Computed values

r2SCAN gives Pd3Pt3B2 (space group #63) a bandwidth of hyperbolic dispersion of 0.00 eV and a mean interband ε″ (800–2500 nm) of 37. r2SCAN gives Sc2NiPt2Zn (space group #72) a bandwidth of hyperbolic dispersion of 0.00 eV and a mean interband ε″ (800–2500 nm) of 49. r2SCAN gives HfZrMoRh (space group #99) a bandwidth of hyperbolic dispersion of 0.00 eV and a mean interband ε″ (800–2500 nm) of 49. r2SCAN predicts that Ca2IrAu3Ga4 (space group #115) has a bandwidth of hyperbolic dispersion of 0.00 eV and a mean interband ε″ (800–2500 nm) of 44. r2SCAN predicts that Ni2PtGe (space group #140) has a bandwidth of hyperbolic dispersion of 0.00 eV and a mean interband ε″ (800–2500 nm) of 50. r2SCAN gives Mg2Zn2In3 (space group #65) a bandwidth of hyperbolic dispersion of 0.00 eV and a mean interband ε″ (800–2500 nm) of 71. r2SCAN gives Y2Cu4Ga3Si (space group #115) a bandwidth of hyperbolic dispersion of 0.00 eV and a mean interband ε″ (800–2500 nm) of 28. r2SCAN predicts that Hf4InGeC2 (space group #187) has a bandwidth of hyperbolic dispersion of 0.00 eV and a mean interband ε″ (800–2500 nm) of 27. r2SCAN gives Sr2Au3Zn4Sn (space group #115) a bandwidth of hyperbolic dispersion of 0.00 eV and a mean interband ε″ (800–2500 nm) of 33. r2SCAN predicts that LaY2Pd4Ga2 (space group C2/m) has a bandwidth of hyperbolic dispersion of 0.00 eV and a mean interband ε″ (800–2500 nm) of 39. r2SCAN predicts that Sc5RhAl4 (space group #123) has a bandwidth of hyperbolic dispersion of 0.00 eV and a mean interband ε″ (800–2500 nm) of 20. r2SCAN gives Ba3GaAlGe2 (space group #44) a bandwidth of hyperbolic dispersion of 0.25 eV and a mean interband ε″ (800–2500 nm) of 9.8. r2SCAN predicts that Mg2Ga6Ge (space group #71) has a bandwidth of hyperbolic dispersion of 0.00 eV and a mean interband ε″ (800–2500 nm) of 91. r2SCAN gives Sc5ZnGa4 (space group #123) a bandwidth of hyperbolic dispersion of 0.00 eV and a mean interband ε″ (800–2500 nm) of 26. r²SCAN+U predicts that BaGdCo2O5 (space group P4/mmm) has a bandwidth of hyperbolic dispersion of 0.93 eV and a mean interband ε″ (800–2500 nm) of 1.2. r2SCAN gives La3Ni2Zn9 (space group #71) a bandwidth of hyperbolic dispersion of 0.00 eV and a mean interband ε″ (800–2500 nm) of 51.